Computed values

Formula & System & Functional & Remark & BE(Mo 3d5/2) relative to the Fermi edge with single-line experimental calibration [eV] & ΔE_B(Mo 3d5/2) relative to the substrate line [eV] & ΔBE_initial(Mo 3d5/2) vs. substrate peak [eV] & Mo 3d5/2 final-state shift vs. the substrate line [eV] \\
\hline
Mo(110), with half a layer of O in threefold hollows (2×1) & Mo atom (in Cl3MoO; bonded to O and 3 Cl, and to 2 O of the surface) of reacted MoOCl4 (split into Cl3MoO (on Mo and O) and Cl (on Mo)), coverage 0.89 per nm² & r2SCAN ΔSCF on r2SCAN+rVV10 geometries & its lab check passed, but had no case like this; other products may be lower; less sure for a transition metal in a compound & 229.45 & 1.55 & 1.57 & -0.02 \\